Simulation summary

NbAlC(110) surface (P4/nmm), 8.9 Å thick by PBEsol -> surface energy per unit area 1.46 J/m²
Rb6AlSb3 (P21/m), Si substituting for Al, 1 in 4 by r²SCAN (remark: doubtful: the moment doesn't fit the electron count, so bands are partly filled on this k-mesh) -> total spin magnetic moment of the cell 0.750 μ_B, maximum local spin moment 0.194 μ_B